Simulation summary

Crystal  Symmetry  Method  Formation energy [eV per atom]
SrAuSb  P-6m2  AM05  -0.83